Simulation summary

## In2AuSb3 [No. 164]
MACE-MPA-0 (machine-learned potential) results
heat of formation: 0.0 eV/atom

## CrPtS4 [No. 10]
rev-vdW-DF2 results
total magnetic moment per atom: 0.4 μB/atom

## Al2PAs [No. 8]
GGA-PBEsol results
unit-cell parameter a: 13.06 angstrom
b lattice parameter: 3.943 angstrom
lattice constant c: 6.822 angstrom
calculated density: 3.070 g/cm³
avg. NN distance r_NN: 2.391 angstrom
conventional unit-cell parameter β: 100.1 deg

## SnCdSe2 [No. 123]
PET-OMAD-S (machine-learned potential) results
mean atomic volume: 24 Å^3/atom